Calculated properties

The Co_Nb^× defect (next to 12 Co and 4 Nb) in trigonal Co8Nb3Ta (P3m1) (36-site supercell, all Δμ = 0 relative to the elemental phases) was studied in r2SCAN, where its defect formation enthalpy ΔH_f equals 0.19 eV.

The I_Cl defect in cubic MnRb2Cl6 (Fm-3m) (1 in every 24 substituted) was studied in HLE16, where its net spin magnetization integrated over the cell equals 12 Bohr magnetons and its largest local magnetic moment (spin contribution) equals 3.865 Bohr magnetons.

monoclinic Sn4Ag3 (C2/m) was studied in PBEsol, where its heat of formation equals -0.02 eV atom⁻¹.

Within HSE06, the (010) surface plane of monoclinic AlGa2AsSe3 (Cm) (d_slab = 3.9 Å) is found to have a calculated band gap of 3.45 eV.